We ran HSEsol on TaHfW2 [Fm-3m] (same cell size and shape as TaNbW2) and found that its electronic DOS in a window of about ±0.2 eV centered on the Fermi energy is 0.850 states/eV per atom and its Fermi velocity averaged over the Fermi surface is 7.322 10⁵ m/s.

We ran MN15-L on NbNi2 [Fd-3m] (biaxial ε_∥ = +0.8%, (001) plane) and found that its electronic DOS in a window of about ±0.2 eV centered on the Fermi energy is 1.714 states/eV per atom.

When Hf6VSb2 [P-62m] is calculated with SCAN+rVV10, the electronic DOS in a window of about ±0.2 eV centered on the Fermi energy is 0.757 states/eV per atom.

We ran GGA-PBEsol on CrIr [P4/mmm] (on the lattice of VIr) and found that its electronic DOS in a window of about ±0.2 eV centered on the Fermi energy is 1.049 states/eV per atom, its Fermi velocity averaged over the Fermi surface is 3.777 10⁵ m/s, its Voigt–Reuss–Hill shear modulus is 170.4 GPa, its Hill Young's modulus E_H is 418.1 GPa, its elastic stiffness coefficient c11 is 527.9 GPa and its elastic stiffness coefficient c12 is 61.42 GPa.

We ran r²SCAN on MoNi5 [Cmmm] and found that its electronic DOS in a window of about ±0.2 eV centered on the Fermi energy is 0.854 states/eV per atom.

When CuInSn2O6 [R3] (+2% axial strain in the [11-20] direction) is calculated with MS2 (remark: doubtful: the average over energy may be far from the value at the Fermi level itself, and can even change the other way), the electronic DOS in a window of about ±0.2 eV centered on the Fermi energy is 0.537 states/eV per atom.

When Pt2In [P63/mmc] (P = 15 GPa) is calculated with GGA-PBEsol, the electronic DOS in a window of about ±0.2 eV centered on the Fermi energy is 0.285 states/eV per atom.

We ran HSE on TiMo6 [Fmmm] and found that its electronic DOS in a window of about ±0.2 eV centered on the Fermi energy is 0.597 states/eV per atom.